Computed values

* VS$_{2}$O$_{6}$ (P2$_{1}$/c, no. 14): PBE+U net spin moment 0.11 μB/atom
* Sc3FeC4 (Immm): WC net spin moment 0.07 μB/atom
* Eu2NiMoO6 (Fm-3m): PBE+U net spin moment 1.60 μB/atom
* Ag$_{3}$CdNiSe$_{4}$ (P$\bar{4}$3m, no. 215), ferromagnetic (110) planes stacked antiferromagnetically: GGA-PBEsol net spin moment 0.00 μB/atom
* FePtNi$_{6}$ (Cmcm, no. 63): GGA-PBEsol net spin moment 0.85 μB/atom
* Fe$_{2}$Co$_{3}$Pt$_{3}$ (P$\bar{4}$m2, no. 115): GGA-PBE net spin moment 1.50 μB/atom
* Na11Li3Ni2O9 (P1): PBE+U net spin moment 0.16 μB/atom
* Tm$_{4}$MgHgS$_{8}$ (F$\bar{4}$3m, no. 216): LDA net spin moment 0.54 μB/atom
* Mn$_{2}$Ir$_{4}$HgGe (R$\bar{3}$m, no. 166), (0001) plane strained biaxially by -3%: GGA-PBEsol net spin moment 1.01 μB/atom
* TiFePb (P$\bar{6}$2m, no. 189), 2 GPa: LDA net spin moment 0.53 μB/atom
* La$_{2}$TiVO$_{6}$ (Fm$\bar{3}$m, no. 225): r²SCAN net spin moment 0.29 μB/atom
* CeAgCuGe$_{2}$ (I$\bar{4}$m2, no. 119), (001) plane strained biaxially by +1%: r²SCAN net spin moment 0.19 μB/atom
* Ti$_{3}$Co$_{3}$SiGe$_{2}$ (P$\bar{6}$2c, no. 190): GGA-PBE net spin moment 0.06 μB/atom
* MnTi2O4 (Fd-3m), +1.5% uniaxial strain along [110], other dimensions held: GGA-PBEsol net spin moment 0.53 μB/atom
* LiNi$_{2}$PbF$_{9}$ (C2/c, no. 15): PBE+U net spin moment 0.23 μB/atom
* Nb2Co3Ag (R-3m): LDA net spin moment 0.59 μB/atom